DFT results

PBE+D3(BJ) run on Bi2Sb2STeSe4 (Pm), sheet, 1 layer finished: nearest-neighbor distance averaged over all atoms = 2.827 Å, thickness t measured between outermost atomic centres = 7.198 Å, unit-cell parameter a = 4.077 Å, b lattice parameter = 7.074 Å
DFT (PBEsol) run on TiSiC2(11-20) slab (P3m1), 8.1 Å film finished: nearest-neighbor distance averaged over all atoms = 1.876 Å, film thickness (nucleus to nucleus) = 6.802 Å, minimum distance between any two atoms = 1.791 Å
DFT (PBE) run on ZrN, (10-10) thin film, about 8 Å thick, with Ti for the outermost Zr finished: nearest-neighbor distance averaged over all atoms = 2.204 Å, thickness t measured between outermost atomic centres = 6.532 Å, distance from a substituent to the closest unsubstituted atom of the slab = 2.130 Å
DFT (PBE) run on FeSb2(001) slab (Pnnm), 6.6 Å film finished: nearest-neighbor distance averaged over all atoms = 2.507 Å, film thickness (nucleus to nucleus) = 4.765 Å, minimum distance between any two atoms = 2.499 Å
DFT (PBE) run on ordered Sn0.5Ge0.5Se(11-20) slab (R3m), 4.1 Å film finished: nearest-neighbor distance averaged over all atoms = 2.655 Å, film thickness (nucleus to nucleus) = 2.088 Å, minimum distance between any two atoms = 2.605 Å
r2SCAN+D3(BJ) run on BiSbSe2Te (R3m), sheet, 1 layer finished: nearest-neighbor distance averaged over all atoms = 2.896 Å, thickness t measured between outermost atomic centres = 7.217 Å, unit-cell parameter a = 4.155 Å
DFT (PBEsol) run on ordered Mo0.75W0.25S2, 2D slab finished: nearest-neighbor distance averaged over all atoms = 2.392 Å, thickness t measured between outermost atomic centres = 3.123 Å, unit-cell parameter a = 6.284 Å, average distance from Mo to its 6 nearest neighbors = 2.393 Å, average distance from W to its 6 nearest neighbors = 2.394 Å
rev-vdW-DF2 run on GeBiSbTe4 (Pm), 2D slab, 2 layers finished: nearest-neighbor distance averaged over all atoms = 2.998 Å, thickness t measured between outermost atomic centres = 25.18 Å, mean interlayer d-spacing = 13.97 Å
DFT (PBEsol) run on GaS, sheet (remark: doubtful) finished: nearest-neighbor distance averaged over all atoms = 2.327 Å, average distance from Ga to its 4 nearest neighbors = 2.354 Å
DFT (PBEsol) run on CdIn2(001) slab (C2/m), 7.6 Å film finished: nearest-neighbor distance averaged over all atoms = 3.190 Å, film thickness (nucleus to nucleus) = 5.144 Å, minimum distance between any two atoms = 3.190 Å
DFT-LDA run on FeNiB2(010) slab (Pmn21), 15.2 Å film (remark: doubtful) finished: nearest-neighbor distance averaged over all atoms = 1.933 Å, film thickness (nucleus to nucleus) = 14.03 Å, minimum distance between any two atoms = 1.798 Å
r2SCAN+D3(BJ) run on CdCl2 (R-3m), 2D slab, 3 layers finished: nearest-neighbor distance averaged over all atoms = 2.643 Å, thickness t measured between outermost atomic centres = 14.66 Å, mean interlayer d-spacing = 5.880 Å
DFT (PBE) run on MgSnI6, 2D slab finished: nearest-neighbor distance averaged over all atoms = 2.920 Å, thickness t measured between outermost atomic centres = 3.391 Å, unit-cell parameter a = 7.380 Å, average distance from I to its 2 nearest neighbors = 2.926 Å
DFT (PBE) run on ordered NiGe0.5Si0.5(100) slab (P21), 9.3 Å film finished: nearest-neighbor distance averaged over all atoms = 2.352 Å, film thickness (nucleus to nucleus) = 8.187 Å, minimum distance between any two atoms = 2.273 Å
DFT (r2SCAN) run on ThCu2Si2(100) slab (I4/mmm), 4.1 Å film finished: nearest-neighbor distance averaged over all atoms = 2.483 Å, film thickness (nucleus to nucleus) = 2.078 Å, minimum distance between any two atoms = 2.357 Å
PBE+D3(BJ) run on Al2SeS (P63mc), sheet, 3 layers finished: nearest-neighbor distance averaged over all atoms = 2.385 Å, thickness t measured between outermost atomic centres = 20.88 Å, mean interlayer d-spacing = 8.028 Å
DFT (PBEsol) run on ordered In0.25Ga0.75As0.25P0.25Sb0.5(010) slab (Cm), 10.5 Å film finished: nearest-neighbor distance averaged over all atoms = 2.467 Å, film thickness (nucleus to nucleus) = 9.190 Å, minimum distance between any two atoms = 2.331 Å
PBE+D3(BJ) run on Bi3SbTe6 (Pm), sheet, 2 layers finished: nearest-neighbor distance averaged over all atoms = 3.061 Å, thickness t measured between outermost atomic centres = 17.67 Å, mean interlayer d-spacing = 10.14 Å
DFT (PBE) run on CsTlClI (P4mm), (110) surface, 10.5 Å film finished: nearest-neighbor distance averaged over all atoms = 3.213 Å, film thickness (nucleus to nucleus) = 7.042 Å, minimum distance between any two atoms = 2.894 Å
DFT (PBEsol) run on NiCuAl2 (P4/mmm), (110) surface, 6.2 Å film finished: nearest-neighbor distance averaged over all atoms = 2.464 Å, film thickness (nucleus to nucleus) = 4.234 Å, minimum distance between any two atoms = 2.383 Å
DFT (r2SCAN) run on TiZrCN (P4/mmm), (110) surface, 11.2 Å film finished: nearest-neighbor distance averaged over all atoms = 2.160 Å, film thickness (nucleus to nucleus) = 9.165 Å, minimum distance between any two atoms = 2.035 Å
DFT (PBE) run on HfZrN2 (P4/mmm), (110) surface, 6.9 Å film finished: nearest-neighbor distance averaged over all atoms = 2.221 Å, film thickness (nucleus to nucleus) = 4.803 Å, minimum distance between any two atoms = 2.143 Å
DFT (PBEsol) run on MnCo3(111) slab (Pm-3m), 5.9 Å film (remark: doubtful) finished: nearest-neighbor distance averaged over all atoms = 2.371 Å, film thickness (nucleus to nucleus) = 3.875 Å, minimum distance between any two atoms = 2.361 Å
DFT (PBEsol) run on CdAsO3, sheet finished: nearest-neighbor distance averaged over all atoms = 1.859 Å, thickness t measured between outermost atomic centres = 2.912 Å, unit-cell parameter a = 5.431 Å, average distance from As to its 3 nearest neighbors = 1.733 Å